Computed values

DFT (r2SCAN) gives Ta migration by the interstitial mechanism in TiN (Fm-3m) (remark: not checked against measurements; a lower path may be missing) a barrier to long-range 3D migration of 2.45 eV and a highest saddle-point energy along the Ta diffusion path relative to bulk Ta of 12.91 eV.